Simulation summary

H-covered Si(001)-2×1, strained by −1.5% in its plane, reaction H* + H* → H2(g) (recombinative desorption; both atoms leave one Si atom) with both atoms from the first of two neighbouring top atoms that aren't dimerised (SiH-H and SiH-H), 2.29 nm² cell; HSE06-D3(BJ)//r2SCAN+rVV10 (remark: r2SCAN+rVV10 missed its lab check on barriers; a higher saddle may lie on the way); Ea 2.05 eV; reverse activation energy from the adsorbed products 0.42 eV
α-cristobalite SiO2(101) with 4.9 F per nm², etch step (*O)SiF3 + CF2(g) → SiF3-CF2-*O (CF2 inserting into the Si-O back bond; once the site has reacted with 2 HF), 1.63 nm² cell; r2SCAN+rVV10 (remark: this method missed its lab check on barriers); E_act (adsorbed reactants → TS) 0.80 eV; ETS (relative to separated reactants) 0.29 eV; Ea,rev 1.30 eV